Within DFT-PBEsol, In2CoSc3 [P4/mmm] (under an applied pressure of 10 GPa) is found to have a lattice parameter a of 3.058 Å, a unit-cell edge length c of 11.28 Å, a theoretical density of 6.667 g/cm3, a mean distance to the closest neighbouring atom of 2.800 Å, a minimum distance from In to its nearest neighbors of 2.983 Å and a longest center-to-vertex distance in the In coordination polyhedron of 3.058 Å.

BiSnSrNaO6 [F-43m] was studied in DFT-r2SCAN (remark: doubtful), where its density of electronic states g(E) within roughly 0.2 eV on either side of the Fermi level equals 0.181 states/eV per atom.

TaPb2AlO6 [Fm-3m] was studied in DFT-PBEsol, where its transverse sound velocity v_t of the polycrystalline aggregate equals 3.128 km/s and its elastic Debye temperature θ_D equals 453.2 K.

WS3 [Pbcn] was studied in rev-vdW-DF2, where its lattice parameter a equals 8.261 Å, its cell length b equals 11.34 Å, its unit-cell edge length c equals 8.261 Å, its theoretical density equals 4.806 g/cm3, its mean distance to the closest neighbouring atom equals 2.221 Å and its minimum distance from S to its nearest neighbors equals 2.124 Å.

Within DFT-r2SCAN, SnLi4SiS6 [P1] (under uniaxial strain of +4.5% in the [100] direction, other dimensions fixed) is found to have a photon energy at which the absorption coefficient reaches 10 μm⁻¹ of 3.026 eV, a R(589 nm) of 15.83 %, a refractive index n (λ = 589 nm) of 2.322, an imaginary refractive index (589 nm) of 0.000, a refractive index n (λ = 193 nm) of 2.389 and an imaginary refractive index (193 nm) of 1.209.

double perovskite Sr2AlTaO6 [Fm-3m] (+1.5% biaxial strain in the (110) plane, other dimensions held) was studied in DFT-PBEsol, where its effective mass of electrons equals 0.81 m0.

Within BEEF-vdW, In4NAsBi2 [P3m1] is found to have a computed energy band gap of 0.0 eV.

C6Cl6 [P21/c] was studied in r2SCAN+D3(BJ), where its cell volume per atom equals 18 Å³/atom.